Simulation summary

According to r²SCAN, NdNi2Bi2 (P4/nmm) has an unscreened Drude plasma frequency ħω_p of 3.75 eV, a lowest bare plasma energy over all polarisations of 3.15 eV, a first (lowest) plasmon energy of 13.87 eV, a quasi-static Q_LSPR (−ε_1/ε_2) at 633 nm of 0.06, a solar absorptance of an opaque sample of 44 % and a luminous transmittance of a 10 nm thick film of 28 %.
According to r²SCAN, Ta6PtSn (Pm-3) has a principal EFG component V_zz at the Ta site of -10.2 ×10²¹ V/m², an EFG asymmetry (Ta) of 0.98, a magnitude of C_Q(Ta) of 785 MHz, a maximum tantalum nuclear quadrupole resonance (NQR) frequency of 151 MHz, a principal EFG component V_zz at the Pt site of 0.00 ×10²¹ V/m² and a principal EFG component V_zz at the Sn site of 0.00 ×10²¹ V/m².
According to r²SCAN, Zr3Mn (Cmcm) has an unscreened plasma frequency of 2.29 eV, a Fermi-surface rms average of v_F of 1.98 ×10⁵ m/s, a resistivity–mean free path product (ρλ) of 20.2 ×10⁻¹⁶ Ω m², a minimum plasma energy ħω_p of 1.66 eV, a max. plasma freq. of 3.19 eV and an electrical resistivity times electron mean free path (ρ·λ) for transport along the best axis of 11.0 ×10⁻¹⁶ Ω m².
At the r2SCAN+rVV10 shifted to the HSE06 gap level, Y2TeS2 (P-3m1) shows a static index of refraction (electronic only) of 2.62, an electronic part of the relative permittivity (ε_el) of 6.85, an index of refraction n for 589 nm light of 2.82, a Δn(λ → ∞) of 0.030, a Δn(589 nm) of 0.051 and a direct-transition absorption onset at α = 1 × 10⁴ cm⁻¹ of 2.99 eV.
According to r2SCAN + spin-orbit coupling, MnPd2Au5 (Pbam) has a magnetocrystalline anisotropy K of 0.69 MJ/m³ and a magnetocrystalline energy of 0.57 meV per magnetic atom.
According to r2SCAN+rVV10, Sr4InSnN2 (Amm2) has a reflectance (λ = 450 nm) of 40 %, a reflectance (λ = 550 nm) of 37 %, a reflectance (λ = 633 nm) of 45 % and a reflectance (λ = 650 nm) of 45 %.
According to r2SCAN+rVV10, GaGe2Sb (I-42d) has an E_f of 0.01 eV per atom.
According to r²SCAN, La6SnGe (P4/mmm) has a total spin magnetic moment with spin-orbit coupling of 1.24 μB per formula unit.